Task: estimate the HSE03 result for the AgZn2BO4(100) surface (No. 121) (7.1 Å thick).
Answer: theoretical smallest direct gap 1.898 eV